Computed values

1. AuAgCo4Zr6 [I4/mmm, tetragonal]: TM (remark: doubtful: it includes the strain energy of another functional's geometry) mixing energy relative to Zr3Co2Au and Zr3Co2Ag in the P4/mmm structure 16.24 meV atom⁻¹